First-principles data

N2* → 2 N* on F-precovered Ru(0001) (11.8 F/nm²), surface cell area 1.02 nm² | harmonic transition-state theory on optB88-vdW//rev-vdW-DF2 (remark: the same calculation in rev-vdW-DF2 missed its lab check on clean surfaces' barriers) | log10 k_fwd (s⁻¹) at 200 °C -25.8 | log10 k_fwd (s⁻¹) at 300 °C -19.2 | log10 k_fwd (s⁻¹) at 400 °C -14.6 | log10 of the reverse reaction rate per site in s⁻¹ at unit coverages and 300 °C -16.1 | log10 of the reactive sticking coefficient at 300 °C, neglecting site blocking by the layer -31.6
reaction MoCp(CO)2(NO)* + O* → MoCp(CO)(NO)* + CO2* on Mo(110) | harmonic transition-state theory on r²SCAN+rVV10//rev-vdW-DF2 (remark: the same calculation in rev-vdW-DF2 missed its lab check on barriers; only an estimate, as no saddle converged) | 200 °C forward rate constant per site at unit coverages, log10(k/s⁻¹) -11.2 | 300 °C forward rate constant per site at unit coverages, log10(k/s⁻¹) -6.9 | 400 °C forward rate constant per site at unit coverages, log10(k/s⁻¹) -3.8 | log10 of the reverse reaction rate per site in s⁻¹ at unit coverages and 300 °C 5.5